crystal  symmetry  theory  shear modulus of elasticity [GPa]  Young's modulus of elasticity [GPa]  ν  calculated density [g cm⁻³]  bulk modulus (K) [GPa]  A^U
Sc₂Cu₂P₃  No. 12  r2SCAN  63.5  160  0.26  4.63  110  0.43
Sc2Zr3Co2  C2/m  r2SCAN  42.3  110  0.30  5.77  89.1  0.14
Hf₅RuRh₄  No. 123  r2SCAN  37.0  104  0.41  13.6  194  2.7
(NH₄)₄HgBr₆  No. 128  r2SCAN+rVV10  10.0  25.3  0.26  3.50  17.6  0.13
BaPd(SO₄)₂  No. 12  r2SCAN  13.6  35.7  0.31  3.84  21.1  9.6
Rb₃PdH₅  No. 127  r2SCAN  8.2  21.0  0.28  3.40  16.0  0.44
SrFeZr₂N₄  No. 63  r2SCAN  103  257  0.25  6.07  172  0.09
Zr2BiP  P63/mmc  r2SCAN  67.1  168  0.25  7.97  112  0.59
Zr₄PTe₄  No. 12  r2SCAN+rVV10  43.0  105  0.22  6.58  61.0  0.56
Sc₂InAl  No. 47  r2SCAN  47.1  117  0.25  4.63  76.6  1.2
CuCoAlO₄  No. 91  r2SCAN+U  83.9  220  0.31  5.17  198  0.62
Y2Ag5Al5  Pmmm  r2SCAN  58.2  146  0.25  6.27  99.1  0.02
Rh₂PdZn₃  No. 65  r2SCAN  75.5  199  0.32  10.4  184  0.77
Cs₂NaErCl₆  No. 225  r2SCAN+rVV10  14.7  36.9  0.26  3.74  25.1  0.31
Y₆PtSn₂  No. 189  r2SCAN  29.0  75.8  0.31  6.38  66.3  0.87
V₃WMn₄  No. 47  r2SCAN  81.0  193  0.19  8.57  104  0.03